With HSE, we obtain for a Hf atom (bonded to 5 O at 1.95 to 2.50 Å and 1 N at 2.22 Å; bonded to the added N; 1.0 Å into the amorphous HfO2 from the interface) at an O vacancy with added NH (charge +5; spin moment 1 μB; 1.3 Å into the amorphous In2O3 from the interface) in a stack of non-crystalline HfO2 layer over a non-crystalline In2O3 underlayer (remark: one small model of the interface; includes a wider rearrangement of the stack; atoms move off their sites; the passivant doesn't stay bonded at the defect) a ground-state intrinsic atomic orbital (IAO) charge on the hafnium atom of 1.57 e. Calculations on a Hf atom (bonded to 6 O at 2.02 to 2.22 Å and 1 H at 2.20 Å; bonded to the added H; 3.4 Å into the amorphous Hf0.5Zr0.5O2 from the interface) at interstitial H (charge -2; spin moment 1 μB; 4.5 Å into the amorphous Hf0.5Zr0.5O2 from the interface) in a stack of non-crystalline Hf0.5Zr0.5O2 layer over a non-crystalline SiO2 underlayer with HSE (remark: one small model of the interface; includes a wider rearrangement of the stack) yield a ground-state intrinsic atomic orbital (IAO) charge on the hafnium atom of 1.45 e.